According to r2SCAN+rVV10, VBr₄F₆ (space group P2₁/c, monoclinic) has a calculated energy band gap of 0.33 eV.
According to r2SCAN+rVV10, KNaThCl₆ (space group P3̄1c, trigonal) has a calculated energy band gap of 5.35 eV.
According to HSE06, VCrGa (space group C2/m) has a calculated energy band gap of 0.00 eV.
According to HSE06, CaVSi₄O₁₀ (space group P4/ncc, tetragonal) has a calculated energy band gap of 3.28 eV.
According to HSE06, BaAg₂CuV₂O₈ (space group P1̄, triclinic) has a calculated energy band gap of 3.11 eV.
At the HSE06 level, SrPdP₂O₇ (space group Imma, orthorhombic) shows a calculated energy band gap of 2.54 eV.
According to HSE06, Na₉Sn₄ (space group P6₃/mmc, hexagonal) has a calculated energy band gap of 0.00 eV.
According to r2SCAN, Hf₃Zr₃AlSb₂ (space group P6̄2m, hexagonal) has a calculated energy band gap of 0.00 eV.
At the HSE06 level, BiIn2SbO8 (space group Cmmm) shows a calculated energy band gap of 1.33 eV.
According to r2SCAN+U+rVV10, CoAl₂Cl₈ (space group C2/c, monoclinic) has a calculated energy band gap of 3.20 eV.
According to r2SCAN, ZrTa₄Mn₅ (space group P4/mmm, tetragonal) has a calculated energy band gap of 0.00 eV.
According to HSE06, nesquehonite (MgCO₃·3H₂O) has a calculated energy band gap of 7.10 eV.
At the HSE06 level, Rb₄KCu₃F₁₂ (space group I4/mmm, tetragonal) shows a calculated energy band gap of 1.95 eV.
At the HSE06 level, GeO₂ (space group I4/m, tetragonal) shows a calculated energy band gap of 4.97 eV. In experiments on GeO2 (rutile, P42/mnm), the band gap is 4.6 eV.
At the HSE06 level, C₇H₁₃BF₃N (space group P2₁/m, monoclinic) shows a calculated energy band gap of 8.19 eV.
According to HSE06, K3TmSc2O6 (space group C2/m) (remark: 4f levels left out) has a calculated energy band gap of 5.44 eV.
According to HSE06, RbBiCl₄ (space group C2/c, monoclinic) has a calculated energy band gap of 4.55 eV.
According to HSE06, K₂AgPdF₆ (space group Fm3̄m, cubic) has a calculated energy band gap of 0.00 eV.
At the HSE06 level, Rb₃SbH₂ (space group P1̄, triclinic) shows a calculated energy band gap of 2.10 eV.
According to HSE06, FrTl4Cl5 (space group Immm) has a calculated energy band gap of 3.57 eV.
According to HSE06, Ba2PtO4 (space group I41/acd) has a calculated energy band gap of 1.13 eV.
At the GW (G₀W₀@HSE06) level, hexagonal DyH₃ (remark: 4f levels left out) shows a calculated energy band gap of 1.07 eV.
According to r2SCAN+rVV10, Rb2ZnTe2 (space group Ibam) has a calculated energy band gap of 2.53 eV.
According to r2SCAN+rVV10, Rb₂Li₂CeSe₄ (space group C2/m, monoclinic) has a calculated energy band gap of 1.08 eV.